| formula | symmetry | theory | result |
|---|---|---|---|
| La₃Cu₂Br₂ | P3̄m1 | DFT (r2SCAN) | mean atomic volume 27 Å3/atom |
| Cd3PI3 | Pm | hybrid DFT (HSE06) | computed bandgap 2.3 eV |